First-principles data

DD-RSH-CAM predicts that Se<sub>i</sub> in Sr<sub>4</sub>SeS<sub>3</sub> (C2/m, no. 12) has a (2+/1+) double donor level above the valence band of 0.36 eV, a (0/2-) transition level above the valence band of 3.73 eV and a (0/2-) transition level below the conduction band of 0.31 eV.
r²SCAN+rVV10 predicts that NaAuUSe3 (Cmcm) has an electric field gradient (EFG) V<sub>zz</sub> at gold nuclei of -9.13 ×10²¹ V/m² and an Au-site field-gradient asymmetry parameter of 0.36.